Computed values

| crystal | space group | case | method | remark | result |
|---|---|---|---|---|---|
| diamond cubic Si | Fd-3m | Pd on Si's site, charge +1, spin 1/2, about C3v symmetry, nucleus: Si with 4 Si at 2.35 to 2.36 Å, 3.76 Å from the atom with the most spin, mean of 3 alike | r²SCAN on HSE06 geometries | - | net spin on the atom (in its Voronoi cell) 0.032 electrons |
| monoclinic HfO2 | P21/c | interstitial N, charge +2, spin 1/2, about C1 symmetry, nucleus: Hf with 7 O at 2.02 to 2.24 Å and 1 N at 2.59 Å, 2.59 Å from the atom with the most spin | DD-PBE0 on HSE06 geometries | - | net spin on the atom (in its Voronoi cell) 0.001 electrons |
| 4H-carborundum | - | Cl_C-V_Si pair, 4H polytype, charge +1, spin 1, on the hexagonal site of Si and the quasi-cubic site of C, about Cs symmetry, nucleus: C with 3 Si at 1.82 to 1.83 Å, 3.33 Å from the atom with the most spin | r²SCAN on HSE06 geometries | - | net spin on the atom (in its Voronoi cell) 0.433 electrons |
| beta-trisilicon tetranitride | - | Ti_Si-V_N pair, charge -2, spin 1/2, on the N site with 3 Si at a mean 1.74 Å, about Cs symmetry, nucleus: Si with 4 N at 1.68 to 1.75 Å, 3.29 Å from the atom with the most spin | DD-PBE0 on HSE06 geometries | - | net spin on the atom (in its Voronoi cell) 0.005 electrons |
| cassiterite (tin(IV) oxide) | - | V_Sn, charge -2, spin 1, about Ci symmetry, nucleus: Sn with 6 O at 1.97 to 2.11 Å, 3.41 Å from the atom with the most spin, mean of 2 alike | HSE | this charge is never the stable one | net spin on the atom (in its Voronoi cell) 0.000 electrons |
| disilicon dinitride oxide (Si2N2O) | Cmc2_1, orthorhombic | V_N-V_Si pair, charge 0, spin 1/2, about C1 symmetry, nucleus: Si with 1 O at 1.63 Å and 3 N at 1.72 to 1.73 Å, 1.72 Å from the atom with the most spin, mean of 2 alike | DD-PBE0 on HSE06 geometries | - | net spin on the atom (in its Voronoi cell) 0.006 electrons |
| α-quartz silicon(IV) oxide | P3_221, trigonal | vanadium atom occupying a silicon lattice site, charge -1, spin 1, about C2 symmetry, nucleus: Si with 4 O at 1.58 to 1.63 Å, 3.16 Å from the atom with the most spin, mean of 2 alike, the higher in isotropic coupling's size of 2 such | PBEsol on HSE06 geometries | - | net spin on the atom (in its Voronoi cell) 0.007 electrons |
| zinc-blende SiGe | - | V_Ge, an ordered alloy, charge -2, spin 1, about D2d symmetry, nucleus: Ge with 4 Si at 2.40 to 2.42 Å, 6.37 Å from the atom with the most spin, mean of 4 alike | HSE | a lower, rearranged state exists; the state is in doubt | net spin on the atom (in its Voronoi cell) 0.015 electrons; net s spin on the atom (in its PAW sphere) 0.001 electrons; net p spin on the atom (in its PAW sphere) 0.008 electrons; net d spin on the atom (in its PAW sphere) 0.001 electrons |